Calculated properties

r2SCAN+rVV10 predicts that a sheet of La₂PbI₂ (P3̄m1) (1-layer-thick film) has an electron band mass of 0.29 m_0.